Simulation summary

We ran r2SCAN + transition-state theory on interstitial H in amorphous InGaZnO4 (cooling rate of 3 × 10¹² K/s) (structure 2, 168 atoms per cell) (remark: a learned potential made the glass; not checked against measurements) and found that its ratio of the proton's diffusivity to the deuteron's (at 100 °C) is 1.7, its ratio of the proton's diffusivity to the deuteron's (at 200 °C) is 1.6 and its ratio of the proton's diffusivity to the deuteron's (at 300 °C) is 1.4.
We ran r2SCAN + transition-state theory on interstitial H in amorphous In-Ga-Sn oxide (In:Ga:Sn = 4:1:1) (155-atom sample no. 5) (remark: a learned potential made the glass; not checked against measurements) and found that its ratio of the proton's diffusivity to the deuteron's (at 100 °C) is 3.4, its ratio of the proton's diffusivity to the deuteron's (at 200 °C) is 2.3, its ratio of the proton's diffusivity to the deuteron's (at 300 °C) is 1.9 and its ratio of the proton's diffusivity to the deuteron's (at 400 °C) is 1.7.
When interstitial H in amorphous In-Zn oxide (In:Zn = 2:1) (168-atom sample no. 4) is calculated with r2SCAN + transition-state theory (remark: a learned potential made the glass; not checked against measurements), the ratio of the proton's diffusivity to the deuteron's (at 100 °C) is 3.6, the ratio of the proton's diffusivity to the deuteron's (at 200 °C) is 2.5 and the ratio of the proton's diffusivity to the deuteron's (at 300 °C) is 2.0.